First-principles data

## Ni2GaO4(100) slab (Fd-3m, cubic), slab: large
RPBE results
ΔE_H (RPBE): -1.08 eV

## Fe3Co4Ge2 (P-3m1), (01-13) surface
r²SCAN results
γ_surf: 2.34 J/m2

## CuHg2BS4 (I-4, tetragonal), neutral vacant Hg site, under mercury-rich conditions
r²SCAN results
energy of formation: 0.62 eV

## MnCo4Ga3 (Fmm2)
r²SCAN results
atomic volume: 11.8 Å³/atom

## Ca2Pt2Pb (C2/c, monoclinic)
r²SCAN results
modulus of rigidity (G): 27 GPa
elastic modulus (E): 73 GPa

## Sr2MgTi3O9 (P4/mmm, tetragonal)
r²SCAN+rVV10 results
calculated density: 4.67 g/cm³
E_hull (compound itself excluded from the hull): 167 meV atom⁻¹
cohesive energy: 6.34 eV atom⁻¹

## Tl2Mo2TeO9 (C2/c, monoclinic)
HSE results
computed direct band gap: 3.33 eV

## LiMgPdAl (F-43m, cubic)
r²SCAN results
net magnetization: 0.00 μB per atom

## AgMg2InSe4 (Pmn2_1, orthorhombic)
the study of doping limits (r²SCAN, against HSE06's band edges) results
E_F − E_V at the p-type doping limit: 0.76 eV
n-type pinning energy below the CBM: 0.24 eV

## CuInSeS(101) slab (I2_12_12_1, orthorhombic)
r²SCAN+rVV10 results
γ_surf: 0.62 J/m2

## Cu2MgSnS4 (I-42m, tetragonal)
r²SCAN results
bulk modulus B_0: 71 GPa

## CoRh2Pb3 (Pmma, orthorhombic)
r²SCAN results
remark: 37% if the elements aren't told apart
fraction of the Wulff shape covered by the predominant {hkl} family: 27 %

## HgBeTe2 (I-42d, tetragonal)
a fit to the RPA's screening (on r²SCAN's bands) results
reciprocal screening length: 1.18 Å⁻¹

## Pr2Rh3Ge(0001) slab (R-3m, rhombohedral)
r²SCAN results
E_vac − E_F: 2.67 eV

## langasite-type La3Ga5SnO14
r²SCAN+rVV10 results
enthalpy of formation: -2.70 eV atom⁻¹

## PtAg2S (Cmcm, orthorhombic)
r²SCAN results
atomic volume: 17.6 Å³/atom